Calculations on the gas-phase reaction [Ag(iPr-amd)]2 → 2 Ag(iPr-amd) (iPr-amd: N,N'-diisopropylacetamidinato) with a collision-limit estimate on PBE0-D3(BJ) (remark: not checked against measurements) yield a log10 of an upper bound on the high-pressure rate constant in s⁻¹ (200 °C) of -11.9, a log10 of an upper bound on the high-pressure rate constant in s⁻¹ (300 °C) of -6.0 and a log10 of an upper bound on the high-pressure rate constant in s⁻¹ (400 °C) of -1.9.